Calculated properties

At the r2SCAN level, Ru2GaAs (ruthenium gallium arsenide) (P4/mmm, no. 123) shows an interband ε_2 at 0.5 eV of 20, an interband ε_2 at 0.75 eV of 9.2, an interband ε_2 at 1 eV of 8.0, an interband ε_2 at 1.25 eV of 10, an interband ε_2 at 1.5 eV of 12 and an interband ε_2 at 2 eV of 16. At the r²SCAN+rVV10 level, graphite (C) (P63/mmc) shows an interband ε_2 at 3 eV of 5.4 and an interband ε_2 at 5 eV of 3.6.